Computed values

| Formula | System | Theory | Remark | Quadrupole coupling C_Q of ¹⁷O [MHz] | Field-gradient asymmetry η |
|---|---|---|---|---|---|
| amorphous InGaZnO4 (cooled at 270 K/ps) | O atom (bonded to 1 In, 1 Ga and 2 Zn; 2.97 Å from the defect) at interstitial H (charge -1; as H on metal; nearest metals Ga at 1.7 Å, In at 2.3 Å, Ga at 2.5 Å, Ga at 2.6 Å and Zn at 3.1 Å) | r2SCAN | such values missed their lab check; a learned potential made the glass; usually not the lowest form at this charge | 2.32 | 0.89 |